First-principles data

crystal	space group	system	method	remark	result
monoclinic ordered CuAlTe₀.₅S₁.₅	C2	-	r²SCAN+rVV10	-	total magnetic moment per atom 0.00 μ_B/atom
orthorhombic AgAsS	Pnma	-	HSE06	-	calculated Eg 0.60 eV
rhombohedral Fe₈RuSe₁₅	R3	-	r2SCAN	-	largest local moment 0.96 μ_B; μ0M 0.00 T; E(lowest non-FM order) − E(FM) -1 meV per magnetic atom
La12Y11BiO24(O2)12	Cm	-	r2SCAN	-	calculated Eg 3.79 eV
D024 HfPt3	P63/mmc	-	r2SCAN	-	calculated density 19.70 g/cm^3; energy relative to competing phases -148 meV per atom; atomisation energy per atom 7.00 eV per atom; N(EF) 0.09 per eV per atom
orthorhombic Ba₃SnO₅	Amm2	-	HSE06	-	calculated Eg 4.08 eV
Sr6ZrO8	Fm-3m	-	HSE06	-	calculated lowest direct bandgap 5.32 eV
orthorhombic Ca₂DyPd₃	Cmmm	-	r2SCAN	4f moments left out	total magnetic moment per atom 0.00 μ_B/atom
orthorhombic rubidium tetrafluoroaluminate	Pmmn	-	r2SCAN	-	calculated density 3.83 g/cm^3; energy relative to competing phases -20 meV per atom; atomisation energy per atom 4.96 eV per atom
tetragonal OsIn₃	P4₂/mnm	(111)-oriented surface	r²SCAN+rVV10	may be polar	surface energy per unit area 1.31 J/m^2
rhombohedral Ba₂PbB₆O₁₂	R3̄	-	r2SCAN	-	total magnetic moment per atom 0.00 μ_B/atom
tetragonal Hf₃Te	P4/nmm	-	r2SCAN	-	mean atomic volume 24.5 A^3/atom
tetragonal Ni₃Pt₄Zn	I4/mmm	-	r2SCAN	-	total magnetic moment per atom 0.47 μ_B/atom
monoclinic Mg₁₅SnTe₈S₈	C2	NM calculation	HSEsol	-	calculated Eg 2.10 eV
Gd3CdO	Pm-3m	-	r2SCAN	-	rigidity modulus 48 GPa; tensile modulus 119 GPa
orthorhombic Bi₄O₄S₃	Amm2	-	r2SCAN	-	calculated Eg 1.57 eV
tetragonal ZnIn₂GeN₄	I4̄2m	-	evGW0 from r²SCAN	-	lowest direct quasiparticle bandgap at the evGW₀ level 1.67 eV
monoclinic TiNi₆Zn₅	P2/m	(001)-oriented surface, NM calculation	r2SCAN	-	surface energy per unit area 1.59 J/m^2
rhombohedral chromia	R3̄c	(011̄2)-oriented surface	r2SCAN	-	surface energy per unit area 1.63 J/m^2
tetragonal NbMoN	P4/nmm	(001)-oriented surface	r2SCAN	-	energy of hydrogen adsorption with the regularized-restored SCAN (r²SCAN) functional -0.12 eV; DFT-r2SCAN OH adsorption energy -0.842 eV; atomic hydrogen adsorption energy minus OH adsorption energy from the r²SCAN meta-GGA 0.72 eV
HfTi7N8	Fm-3m	-	r2SCAN	-	total magnetic moment per atom 0.00 μ_B/atom
cubic CaY₂O₄	Fd3̄m	(111)-oriented surface	r2SCAN	-	surface energy per unit area 1.56 J/m^2
tetragonal NaAgIn₂Se₄	I4̄	-	r2SCAN	-	mean atomic volume 29.3 A^3/atom
GdBrF2	P21/m	-	r2SCAN	-	calculated Eg 3.10 eV
tetragonal Ga₂GeTe	I4̄2d	-	r2SCAN	-	formation energy E_f of the most favorable swap defect between two different elements 0.60 eV
trigonal AlSiCN	P3m1	As interstitial	r²SCAN, against HSE06's band edges	-	position of the defect's donor level below E_CBM 2.37 eV; acceptor level above the VBM 2.71 eV; depth of the deepest CTL from the closest band edge 2.04 eV
tetragonal PbMg₈Hg₁₆Cd₇S₃₂	I4̄2m	(110)-oriented surface	r2SCAN	-	surface energy per unit area 0.36 J/m^2
trigonal NaSr₂Ta₃O₉	P3̄m1	-	r²SCAN+rVV10	-	bulk modulus 209 GPa
tetragonal Sr₂GaO₃Br	P4/nmm	(001)-oriented surface	r2SCAN	-	ionisation energy 6.88 eV
ScHf3Si4	Pmm2	-	r²SCAN+rVV10	-	heat of formation -0.87 eV per atom
orthorhombic ErCoC₂	Amm2	-	r2SCAN	-	heat of formation -0.42 eV per atom
Ca2SiS4	Pnma	-	r²SCAN+rVV10	-	rigidity modulus 21 GPa; tensile modulus 55 GPa